With PBEsol, we obtain for wz-Al0.75Sc0.25N:Ca,Zr with 8.33% Ca and 8.33% Zr as percentages of all cation sites (fully relaxed Al28Sc12Zr4Ca4N48 supercell, one special quasi-random structure) (remark: the same calculation in r2SCAN+rVV10 missed its lab check) an optical permittivity perpendicular to c of 5.70 and an optical permittivity along c of 6.02.

Calculations on substitutional Mg on the Al site at the 180° domain wall lying in the (10-10) plane of wurtzite AlN (IDB* in the zigzag orientation, -2% equibiaxial strain transverse to the polarization, -1 charge state, 92 Å² of boundary per defect) with r2SCAN+rVV10 (remark: not checked against measurements; a deeper place may be missing; uncorrected for its images' field, which can attract the wall) yield a binding energy to the wall (positive if they attract) of 0.052 eV.

With harmonic transition-state theory on RPBE//rev-vdW-DF2, we obtain for O-precovered Ir(111) (9.7 × 10¹⁴ O cm⁻²): O2* → 2 O* (A = 1.03 nm²) (remark: the layer rearranges into a higher form than its reference, and a lower one may exist; the barrier may be too high, as the path starts above the reactants' lowest state; the search may have missed a lower arrangement of the layer; the reactant is unbound in this method, so this means little) a log10 of the forward rate constant in s⁻¹ (200 °C) of 8.1, a log10 of the forward rate constant in s⁻¹ (300 °C) of 9.0 and a log10 of the forward rate constant in s⁻¹ (400 °C) of 9.6.

Calculations on the abstraction reaction RuCl4 + H → RuCl3 + HCl in the gas phase with PW6B95-D3(BJ)//ωB97X-D3(BJ) (remark: the same calculation in ωB97M-V missed its lab check on activation energies; a ground state's spin is unsure; a far lower saddle may exist) yield an activation enthalpy at 298 K (from separated reactants, doublet path) of -123.3 kJ/mol.